We ran HSE06+D3(BJ)//r2SCAN+rVV10 on Fe_6/GaN(10-10) (clean surface) (lowest form found, unreacted with the surface) (remark: the same calculation in r2SCAN+rVV10 missed its lab check; a larger cell may hold a lower, longer shape; rests on an intact structure that is metastable against reacting with the surface; the flat form isn't level) and found that its fragmentation energy into adsorbed clusters of 4 and 2 atoms is 1.35 eV.
When Mn_6 on clean Si(100)-p(2×2) with buckled dimers (lowest form found, unreacted with the surface) is calculated with rev-vdW-DF2 (remark: the same calculation in r2SCAN+rVV10 missed its lab check; an atom lies within the surface; includes a change of depth between the clusters; the flat form isn't level), the fragmentation energy into adsorbed clusters of 4 and 2 atoms is 0.93 eV.